{"formula": "LaSc3Se6", "sg": "No. 11", "case": "(30-1) surface plane", "xc": "r2SCAN+rVV10", "IP [eV]": 6.0}